Computed values

Within DFT-PBE, the (001) surface of TiMoSi4 [P2/c] (11.8 Å film) (remark: doubtful: it includes the strain energy of another functional's geometry) is found to have a surface energy of 1.8 J/m². Within DFT-PBEsol, monoclinic SnGeSi₁₀ [Pm] is found to have a volume of 21 Å³ per atom. Within DFT (r2SCAN), the (010) surface of orthorhombic BiSeI [Pnma] (film thickness 6.3 Å) is found to have a surface energy of 0.4 J/m². monoclinic AlGa₃InScN₆ [Cm] was studied in DFT-PBEsol, where its mean distance from In to its 4 nearest neighbours equals 2.122 Å and its mean distance from Sc to its 4 nearest neighbours equals 2.052 Å. The (110) surface of tetragonal AlInN₂ [I4̄2d] (film thickness 6.7 Å) was studied in DFT-PBEsol, where its ionization potential equals 5.3 eV. Within DFT-PBEsol, Sn2Pb6Se5Te3 [Pm] is found to have a mean distance from Te to its 6 nearest neighbours of 3.174 Å. Within r2SCAN+rVV10, orthorhombic InB₂AlP₄ [Amm2] is found to have a calculated widest gap near the Fermi level of 0.620 eV and a calculated gap between filled and empty levels of 0.620 eV. The (11-20) surface of rhombohedral Bi [R-3m] (18.1 Å film) was studied in DFT-PBEsol, where its mean distance to the nearest neighbour equals 2.999 Å, its distance between the film's outermost nuclei equals 15.40 Å and its shortest distance between two atoms equals 2.954 Å.